Computed values

Crystal	Space group	Case	Theory	Result	experiment
InMgLiO3	Imm2, No. 44	(010) face, 4.3 Å thin film	r²SCAN	valence band maximum below the vacuum level 5.56 eV	-
CsCl-type uranium arsenide	-	(110) face, 7.3 Å thin film	HSE06	calculated VBM–CBM gap 0.00 eV	bulk UAs (Fm-3m): band gap = 0 eV (a metal, no gap)